When Si-H bond cleavage in Si(OSiH$_3$)$_3$-H (cluster model of Si native oxide) by aqueous HF$_2$⁻ (3 added explicit waters, c(etchant) = 1 mol/L, along the associative path) is calculated with PBE0-D3(BJ)/SMD//B3LYP-D4 (remark: this method missed its lab check; the change with temperature is unreliable), the log10 k (Eyring, per bond, k in s⁻¹, 80 °C, 1 M etchant) is -2.8. When the gas-phase reaction TiCl4(thf) → TiCl4 + THF (thf: tetrahydrofuran) is calculated with ωB97M-V//PBE0-D3(BJ) (remark: not checked against measurements), the BDE_298 is 57.0 kJ mol⁻¹, the Gibbs free energy of reaction at 298 K and 1 bar is 9 kJ mol⁻¹, the Gibbs free energy of reaction at 500 K and 1 bar is -25 kJ mol⁻¹ and the Gibbs free energy of reaction at 700 K and 1 bar is -58 kJ mol⁻¹. We ran r²SCAN on a Ga atom (bonded to 4 O; 3.16 Å from the defect) at interstitial H (charge +1; as a hydroxyl; nearest metals Zn at 2.4 Å, In at 2.5 Å, Zn at 2.8 Å, Zn at 2.9 Å and Ga at 3.2 Å) in amorphous InGaZnO4 of low density (4.75 g/cm³) (remark: such values missed their lab check; a learned potential made the glass; includes a lasting rearrangement of the glass) and found that its gallium-71 quadrupolar coupling C_Q is 21.2 MHz and its quadrupolar asymmetry is 0.20. We ran PBEsol on rescaled r2SCAN geometries on a free-standing 0.75 nm thick (100) film of IrAl (Pm-3m) (5 atomic layers, both faces Al-terminated, 300 K, current along [011]) (remark: not checked against measurements) and found that its ballistic conductance per unit width is 5.01 G₀/nm, its specific ballistic conductance G$_b$/A is 0.519 ×10¹⁵ S/m², its (G$_{bal}$/A)/(G$_{bal}$/A)_bulk is 1.62, its conductivity relative to bulk at the same constant relaxation time is 0.932 and its fraction of the ballistic conductance carried by the more conductive spin channel is 50 %. We ran optB88-vdW//r2SCAN+rVV10 on the reaction O-H* + WCl5 → O-WCl4* + HCl at a full inhibitor layer of (dimethylamino)trimethylsilane (bound by SiMe3(NMe2) + H* → SiC3H9* + C2H7N; 2.7 per nm²), less one molecule per cell, on non-crystalline Al$_2$O$_3$ with 7.2 surface OH groups per square nanometer (1.11 nm² of surface per supercell) (remark: not checked against measurements; one patch of a glass that a learned potential made; the slab has a lower form) and found that its ΔE, separated reactants → adsorbed products is -2.11 eV and its net reaction energy with reactants and products at infinite separation is -1.59 eV. When the monocation [Pb(C$_2$H$_3$O$_2$)(H$_2$O)$_3$]⁺ in water solution (roughly square pyramidal, singlet, ligand bound by 2 carboxyl O; ligand, in any protonation state: acetate) is calculated with B3LYP-D4/C-PCM with no outer waters, the O–H bond length for the most positively charged H is 0.972 angstrom, the E$_{ZPE}$ is 315.4 kJ mol⁻¹ and the number of atoms coordinated to Pb is 5. We ran ωB97X-D3(BJ) on gaseous FNO2 (name: nitryl fluoride) and found that its harmonic vibrational wavenumber (mode 1 of 6, in increasing order) is 600 cm^-1, its harmonic vibrational wavenumber (mode 2 of 6, in increasing order) is 637 cm^-1, its harmonic vibrational wavenumber (mode 3 of 6, in increasing order) is 794 cm^-1, its harmonic vibrational wavenumber (mode 4 of 6, in increasing order) is 873 cm^-1, its harmonic vibrational wavenumber (mode 5 of 6, in increasing order) is 1408 cm^-1 and its harmonic vibrational wavenumber (mode 6 of 6, in increasing order) is 1901 cm^-1. When the gas-phase reaction As(NMe2)3 + NH3 → As(NH2)(NMe2)2 + HNMe2 is calculated with ωB97M-V//PBE0-D3(BJ) (remark: not checked against measurements), the reaction enthalpy at 298 K is 10.1 kJ mol⁻¹, the Gibbs free energy of reaction at 298 K and 1 bar is 2 kJ mol⁻¹, the Gibbs free energy of reaction at 500 K and 1 bar is -4 kJ mol⁻¹ and the Gibbs free energy of reaction at 700 K and 1 bar is -10 kJ mol⁻¹. When ZrO$_2$:Nd (Pca2₁, 12.5% cation-site substitution, 3.12% of O sites vacant for charge balance) (no applied stress, one SQS realization with cell contents Zr$_{28}$Nd$_4$O$_{62}$) is calculated with GGA-PBEsol (remark: not checked against measurements; the polar phase is strongly distorted), the lattice constant a is 5.239 angstrom, the b is 5.120 angstrom and the lattice constant c is 5.161 angstrom. When gaseous c-C5F8⁺ (doublet, cation of: octafluorocyclopentene) is calculated with ωB97X-D3(BJ), the length of the shortest C-F bond is 1.265 angstrom, the length of the longest C–F bond is 1.341 angstrom, the shortest carbon–carbon bond length is 1.420 angstrom and the largest bonded C–C distance is 1.574 angstrom. We ran r2SCAN + transition-state theory with r2SCAN vibrations on orthorhombic intermetallic Al$_2$Ti (No. 65) (0.2 at.% Al excess, a < b) (remark: this method missed its lab check on diffusion in compounds; a lower path may exist) and found that its local Arrhenius slope −k$_B$ ∂ln D/∂(1/T) at 300 °C for net-transport, non-tracer D of whole formula units along a is 3.25 eV, its common logarithm of the a-axis net-transport diffusivity (not the tracer value) of whole formula units in cm²/s at 100 °C is -44.4, its common logarithm of the a-axis net-transport diffusivity (not the tracer value) of whole formula units in cm²/s at 300 °C is -29.5, its common logarithm of the a-axis net-transport diffusivity (not the tracer value) of whole formula units in cm²/s at 400 °C is -25.2, its a-axis Arrhenius prefactor of the formula-unit diffusivity for net mass transport, non-tracer is 0.1 cm²/s and its activation volume for net-transport (non-tracer) diffusion of whole formula units along the a axis is 0.96 atomic volumes. We ran DFT-LDA on perovskite-type BaZrO$_3$ in which calcium replaces 1 of the barium atoms in 8 formula units (stress-free, space group Pm, pseudocubic axes a ≤ b ≤ c, single domain at 0 K and fixed strain) (remark: not checked against measurements; the cell is polar, so this may be a frozen ferroelectric's response) and found that its dielectric constant along a between fields of ±1 MV/cm is 45.0, its induced dipole moment per unit volume along a at 1 MV/cm is 3.90 μC cm⁻² and its stored energy density ∫E dP from 0 to 1 MV/cm along a is 1.95 J/cm³. When Pt on Al's site in B2 NiAl (Pm-3m) is calculated with RPBE (remark: not checked against measurements), the isotropic elastic dipole (positive for lattice expansion) is 2.7 eV. We ran r2SCAN ΔSCF on HSE06 geometries on a C atom (bonded to 1 O at 1.46 Å and 3 Si at 1.90 to 1.92 Å; 0.7 Å into the 4H-SiC from the interface at the C face (000-1) of 4H-SiC) in a stack of model 2 of SiO$_2$ on polar 4H-SiC surfaces (remark: atoms' shifts narrowly missed their lab check; one small model of the interface) and found that its C 1s BE shift (reference: mean peak position inside the 4H-SiC) is 1.96 eV. We ran r2SCAN+rVV10 on the reaction Si-O + NH3 → Si-NH2 + H-O of one molecule with one Si-O bond in SiO$_2$ (amorphous) (a single typical 1.63 Å bond between the attacked Si (bound to 4 O) and the leaving O (bound to 2 Si, bond angle 125°)) (remark: this method missed its lab check on reaction energies; a learned potential made the glass; other bonds change too) and found that its change in Gibbs free energy on reaction at 1 bar per gaseous species and 25 °C is 1.50 eV, its change in Gibbs free energy on reaction at 1 bar per gaseous species and 400 °C is 2.14 eV and its change in Gibbs free energy on reaction at 1 bar per gaseous species and 900 °C is 2.94 eV. We ran HSE06 on r2SCAN geometries on an In atom (neighbours O at 2.06, 2.06, 2.12, 2.19 and 2.34 Å; nearest metal Ga at 2.93 Å; 2.27 Å from the defect) at an O vacancy (charge +1; the missing O was bonded to 2 In, 1 Ga and 1 Zn; nearest metals Ga at 1.8 Å, In at 2.3 Å, In at 2.4 Å, Zn at 2.5 Å and Ga at 3.2 Å) in a-InGaZnO (In:Ga:Zn = 2:1:3) (remark: not checked against measurements; a learned potential made the glass; it may ionize in a larger cell; this method's Ga and In couplings were 30 to 70% too small in two measured radicals; the isotropic part lacks core polarization; this form is never the stable one in HSE06) and found that its ¹¹⁵In hyperfine tensor average (A$_{xx}$ + A$_{yy}$ + A$_{zz}$)/3 is 401 MHz, its smallest-magnitude principal value of the ¹¹⁵In hyperfine tensor is 386 MHz, its ¹¹⁵In hyperfine coupling tensor principal component (intermediate in magnitude) is 387 MHz and its ¹¹⁵In HFCC (largest-magnitude principal component) is 431 MHz.